Simulation summary

crystal & symmetry & case & measured & theory & remark & result \\
\hline
InCl & Cmcm & +2.4% uniaxial strain along [010] & - & DFT (PBEsol) & doubtful & average electronic part of the relative permittivity 7.094; directionally averaged long-wavelength refractive index 2.663 \\
ordered AlP₀.₄As₀.₆ & Imm2 & - & - & r2SCAN meta-GGA & - & density 3.201 g/cm^3; nearest-neighbor distance averaged over all atoms 2.402 Å; lattice parameter along the a axis 3.956 Å; b-axis length 19.79 Å; lattice constant c 5.589 Å; average Al-site bond length (4 nearest neighbors) 2.422 Å \\
ordered GaSe₀.₅S₀.₅ & - & isolated sheet, +3% biaxial strain in its plane & - & DFT (PBEsol) & - & E_strained − E_unstrained 14.52 meV per atom; mean normal membrane stress (tension positive) 2.636 N/m \\
diamond cubic Si & - & - & smallest direct gap 3.4 eV (diamond, approximate) & revTPSS & - & calculated lowest direct bandgap 2.671 eV \\
cubic ZrSrO₃ & Pm-3m & - & ZrSrO3 (Pnma): formation enthalpy -1767.3 kJ/mol (298 K) & DFT-LDA & - & formation energy per atom -3.66 eV atom⁻¹ \\
InGaAl5As7 & Cm & - & - & vdW-DF-C09 & doubtful: it includes the strain energy of another functional's geometry & formation energy per atom -0.41 eV atom⁻¹ \\
BaNi2N2O8 & R-3 & - & - & DFT (PBEsol) & - & m_e* 6.59 m_e \\
ZnRuPBi & R3m & - & - & SevenNet-0 (machine-learned potential) & - & volume per atom 22.0 Å^3/atom \\